DFT results

optB88-vdW//r²SCAN+rVV10 predicts that the reaction O-H* + HfCl4 → O-HfCl3* + HCl at a full inhibitor layer of trimethoxy(propyl)silane (bound by Si(nPr)(OMe)3 + H* → SiC5H13O2* + CH4O; 2.8 per nm²), less one molecule per cell, on amorphous SiO2 film surface with an areal OH density of 4.1/nm² (simulation cell cross-section 1.45 nm²) (remark: not checked against measurements; an unconfirmed saddle; one patch of a glass that a learned potential made; the slab has a lower form) has a transition-state level, with the zero of energy at the separated reactants of -0.90 eV, an Ea from the adsorbed state of 0.43 eV and a shift of the transition-state energy by the inhibitor, inhibited less uninhibited surface, each at its best site of -0.21 eV.